crystal & case & method & remark & initial-state O 1s binding-energy shift (relative to its element's mean in the defect-free film) [eV] & initial-state O 1s binding-energy shift (relative to the same atom without the defect) [eV] \\
\hline
non-crystalline InGaZnO4 formed by cooling at 270 kelvin per picosecond & O atom (bonded to 2 In and 2 Zn; 3.48 Å from the defect) at interstitial H (charge -1; as a hydroxyl; nearest metals Zn at 2.5 Å, In at 2.5 Å, In at 2.7 Å, Zn at 2.7 Å and Zn at 2.8 Å) & DFT (r2SCAN) & not checked against measurements; a learned potential made the glass; the structure isn't a minimum in HSE06; it may ionize in a larger cell; metals trap two of the electrons, and in HSE06 such forms are almost never as stable as charge +1; includes a lasting rearrangement of the glass; without the cell's charged background, about 0.2 eV higher per unit of positive charge; with the core hole its sign may differ & 0.02 & 0.02 \\